Simulation summary

According to r2SCAN+rVV10, a Ge atom (bonded to 3 H, and to 2 Ni of the surface) of intact adsorbed GeH4 on bare NiSi(010), in the setting Pnma, whose b is the shortest axis (coverage 0.89 per nm²) (remark: the thin slab distorts; the surface is metastable, as it has a lower form; partly dissociated, with a bond stretched by over 18%; at best metastable, as a reacted form is lower) has a distance from Ge to its nearest bonded H neighbour of 1.53 Å, a length of the longest germanium–hydrogen bond of 1.80 Å, a shortest Ge–Ni_surf bond distance of 2.35 Å, a maximum Ge–Ni bond distance to the substrate of 2.41 Å and a perpendicular height above the outermost heavy atom of the adsorbate-free substrate of 2.2 Å.
According to r2SCAN+rVV10, a Ge atom (bonded to 2 H, and to O of the surface) of intact adsorbed GeH2 on hydroxylated (0001) surface of α-Al2O3 with a bridging OH density of 15.3 nm⁻² (adsorbate coverage of 0.73 per nm²) has a distance from Ge to its nearest bonded H neighbour of 1.59 Å, a length of the longest germanium–hydrogen bond of 1.60 Å, a Ge–O bond length to the surface of 2.06 Å and a perpendicular height above the outermost heavy atom of the adsorbate-free substrate of 2.1 Å.